Computed values

BaAcGaS4 (space group P21/m) was studied in r2SCAN+rVV10, where its distance to the next valence band equals 0.26 eV.

Tl₃TmY₂Te₆ (space group C2/m) was studied in r2SCAN+rVV10, where its distance to the next valence band equals 0.92 eV.

Cs₃Pb₂Cl₄F₃ (space group Imm2) was studied in r2SCAN+rVV10, where its distance to the next valence band equals 0.33 eV.

Ca₂GeSe₃ (space group Immm) was studied in r2SCAN+rVV10, where its distance to the next valence band equals 0.98 eV.

Within r2SCAN, B2TeO6 (space group P21/c) is found to have a distance to the next valence band of 0.00 eV.

Within r2SCAN+rVV10, Na₅AgAs₂ (space group P6₃/mmc) is found to have a distance to the next valence band of 0.00 eV.

Within r2SCAN, half-Heusler TaCoSn (space group F-43m) is found to have a distance to the next valence band of 0.00 eV.

Cs₃NaAu₂P₂ (space group Pm) was studied in r2SCAN+rVV10, where its distance to the next valence band equals 0.57 eV.

Within r2SCAN, AcSF (space group P4/nmm) is found to have a distance to the next valence band of 0.00 eV.

Within r2SCAN, LiP₂ (space group P2₁/c) is found to have a distance to the next valence band of 0.29 eV.

Sr₃SeO₆ (space group P2₁/c) was studied in r2SCAN, where its distance to the next valence band equals 0.00 eV.

Ca₅SiO₄(PO₄)₂ (space group P2₁2₁2₁) was studied in r2SCAN, where its distance to the next valence band equals 0.00 eV.

disilver sulfide (Ag₂S) (space group Cmcm) was studied in r2SCAN, where its distance to the next valence band equals 0.24 eV.

La₃TaO₇ (space group P-1) was studied in r2SCAN, where its distance to the next valence band equals 0.00 eV.

Bi₆Ti₃WO₁₈ (space group P1) was studied in r2SCAN, where its distance to the next valence band equals 0.02 eV.

Within r2SCAN+rVV10, K₂TlRhBr₆ (space group R-3) is found to have a distance to the next valence band of 0.11 eV.

Within r2SCAN, Sr2Mg(BO3)2 (space group C2/m) is found to have a distance to the next valence band of 0.00 eV.

K₂UTiO₆ (space group Fm-3m) was studied in r2SCAN, where its distance to the next valence band equals 0.00 eV.

red copper oxide (Cu₂O) (space group Cmcm) was studied in r2SCAN, where its distance to the next valence band equals 0.22 eV.

Within r2SCAN+rVV10, C₁₀H₁₉N₂O₅P (space group P-1) is found to have a distance to the next valence band of 0.02 eV.

gallium sesquiselenide (Ga₂Se₃) (space group P6₁22) was studied in r2SCAN+rVV10, where its distance to the next valence band equals 0.25 eV.

Na3Mg2SbS6 (space group C2/m) was studied in r2SCAN, where its distance to the next valence band equals 0.00 eV.

Na₂PbI₄ (space group Cmmm) was studied in r2SCAN+rVV10, where its distance to the next valence band equals 0.50 eV.

Na2MgF4 (space group Pbam) was studied in r2SCAN, where its distance to the next valence band equals 0.00 eV.